| compound | system | theory | remark | calculated mean energy of the lowest Sn p level in the gap (above the valence band edge) [eV] | calculated bottom of the lowest Sn p level in the gap (above the valence band edge) [eV] | calculated top of the lowest Sn p level in the gap (above the valence band edge) [eV] | filling of the lowest Sn p level in the gap [%] | share on Sn of the lowest Sn p level in the gap [%] |
|---|---|---|---|---|---|---|---|---|
| Sn-substituted 4H-SiC (P63mc, 6.25% of C atoms replaced, dopant density 3.0×10²¹ cm⁻³) | periodic array of neutral dopants, site beside 4 Si (hexagonal), at the undoped r2SCAN lattice, site symmetry 3m, no spin-orbit coupling | LAK on r²SCAN geometries | not checked against measurements; another form is close in energy, and other methods may prefer it; the doped cell is a semimetal | 1.50 | 0.81 | 2.15 | 100 | 36 |